{"compound": "stannite Cu₂ZnGeSe₄", "space_group": "I4̄2m", "system": "Re_Cu center, on 1 of 8 sublattice sites", "method": "DFT-HSE06", "computed max. energy gap near EF [eV]": 0.422, "computed ε(lowest unoccupied) − ε(highest occupied) [eV]": 0.000, "experiment": "undoped Cu2ZnGeSe4 (tetragonal): band gap 1.63 eV"}
{"compound": "MgLaPd₂Zn", "space_group": "I4̄m2", "system": "Mg_Zn× center, 25-atom supercell, referenced to the pure elements", "method": "MACE-MPA-0 (machine-learned potential)", "defect formation enthalpy ΔHf [eV]": 0.02}
{"compound": "CsInVCl₆", "space_group": "P312", "system": "neutral vanadium self-interstitial, supercell size: 27 atoms", "method": "DFT (LDA)", "remark": "not the ground state; doubtful: the moment doesn't fit the electron count, so bands are partly filled on this k-mesh", "total spin moment per cell [Bohr magnetons]": 8.269, "maximum local spin moment [Bohr magnetons]": 2.142}
{"compound": "Mg₄Ir₂GeSi", "space_group": "P6̄m2", "system": "Al_Ge center, on 1 of 4 sublattice sites", "method": "optPBE-vdW", "density of electronic states g(E) within roughly 0.4 eV on either side of the Fermi level [states/eV per atom]": 0.343}
{"compound": "Ti₂Rh", "space_group": "I4/mmm", "system": "Sn_Ti center, on 1 of 18 sublattice sites", "method": "DFT-r2SCAN", "lattice parameter a [Å]": 3.055, "unit-cell parameter c [Å]": 9.914, "doped-site bond distance d_avg, averaged over the 14 nearest neighbours [Å]": 2.939, "change in average atomic volume [%]": 1.156}
{"compound": "(100)-oriented Cd₂Zn₃S₂Se₃ surface", "space_group": "Imm2", "system": "8.0 Å slab", "method": "DFT-r2SCAN", "computed lowest direct bandgap [eV]": 2.072}
{"compound": "Sn₂GeSi", "space_group": "I2₁2₁2₁", "system": "Sb_Si center, 25% Sb substitution", "method": "r²SCAN+SOC", "computed ε(lowest unoccupied) − ε(highest occupied) [eV]": 0.000}
{"compound": "(0001)-oriented Ga₂PAs surface", "space_group": "R3̄m", "system": "13.0 Å slab", "method": "DFT (LDA)", "work function Φ [eV]": 4.21}